Computed values

| Crystal | Symmetry | System | Theory | Remark | Ionisation energy [eV] |
|---|---|---|---|---|---|
| SrF₂ (strontium fluoride) | - | (110) thin film, about 8 Å thick, with Pb for the outermost Sr | HSE06@PBE | - | 7.21 |
| Ga5AlN6 | P31m | (10-10) surface, 4.8 Å film | PBEsol+D3(BJ) | - | 5.45 |
| PtS2 | Pa-3 | (001) surface, 8.7 Å film | DFT (PBE) | doubtful: the cells may differ in a second way, such as a distortion that only some of them made, so their differences needn't come from the stated change | 5.27 |
| CuPt-ordered Ga₀.₅Al₀.₅As(112̄0) surface | R3m | 8.0 Å film | HSE06@PBE | - | 5.52 |
| Ga₂Al₂SiO₈(0 0 1) surface | C2/m | 7.5 Å film | DFT (PBEsol) | - | 6.63 |
| InGaAlAs₃ (indium gallium aluminum arsenide) | P3m1 | (112̄0)-oriented surface, 4.2 Å film | hybrid DFT (HSE06) | - | 5.76 |
| In4Se3S | - | Cd substituting for In (site 4 of 4) in a sheet, 6.25% Cd | DFT (PBEsol) | doubtful | 5.82 |
| Li₂SnN₂ (lithium tin nitride) | P3̄m1 | (112̄0)-oriented surface, 9.8 Å film | PBE+D3(BJ) | - | 4.33 |